AlInP2 in P-4m2, no. 115, Ga(In)
functional: HSE06
shortest Ga–P separation, defect charge 0: 2.40 angstrom
displacement of Ga from the lattice site in charge state 0: 0.00 angstrom